| Compound | Case | Functional | Remark | C 1s core-level binding energy (CLBE, from the surface's pre-adsorption vacuum level, aligned to one measured peak) [eV] |
|---|---|---|---|---|
| (101) face of alpha-cristobalite SiO2 carrying 4.9 hydroxyls per square nanometre as single silanols | C atom (in CH4InO; bonded to 3 H and In) of the adsorbed product of the step O-InMe2* + H2O → O-InMe(OH)* + CH4 (earlier: InMe3 binds at O-H and loses Me as CH4), adsorbed at an areal density of 0.61/nm² | HSE06 ΔSCF on r2SCAN+rVV10 geometries | its lab check passed, but had no case like this; the product may have lower forms | 290.23 |